{"formula": "PtTe2", "sg": "P-3m1", "case": "Ge substituting for Te, 1 in 18", "xc": "DFT-PBEsol", "density of states within about 0.4 eV of the Fermi energy [states/eV per atom]": 0.351}
{"formula": "Y3AlSe2", "sg": "Immm", "case": "(001) surface, 6.3 Å film", "xc": "DFT (r2SCAN)", "nearest-neighbor distance averaged over all atoms [angstrom]": 2.889, "slab thickness between the outermost nuclei [angstrom]": 4.354, "minimum distance between any two atoms [angstrom]": 2.838}
{"formula": "Mn-Pd compound Mn3Pd7", "sg": "C2/m, #12", "case": "(100) facet, 20.3 Å thick", "xc": "DFT-PBEsol", "remark": "not the ground state", "magnetic moment per atom [μ_B/atom]": 1.36}
{"formula": "V-Pd compound VPd3", "sg": "Pm-3m, #221", "case": "(111) facet, 11.1 Å thick", "xc": "r2SCAN+rVV10", "vacuum work function [eV]": 4.69}
{"formula": "BaZn2Al5", "sg": "Immm", "case": "(010) surface, 11.0 Å film", "xc": "vdW-DF2", "remark": "doubtful: it includes the strain energy of another functional's geometry", "E_surf [J/m^2]": 0.54}
{"formula": "Cu-Ti-Bi compound CuTi2Bi3", "sg": "P-4m2, #115", "case": "neutral Bi-on-Ti antisite (Bi_Ti), 24-atom host supercell, chemical potentials taken from the elemental phases", "xc": "BLYP", "remark": "doubtful: it includes the strain energy of another functional's geometry", "ΔE_f [eV]": 2.35}
{"formula": "ordered Al0.5In0.5Bi2Se4", "sg": "P2/m, #10", "xc": "MACE-MPA-0 (machine-learned potential)", "bulk modulus K [GPa]": 23}
{"formula": "Y2BiSbO8(010) slab", "sg": "Cmmm, #65", "case": "10.8 Å thick", "xc": "DFT (r2SCAN)", "E_surf [J/m^2]": 0.77}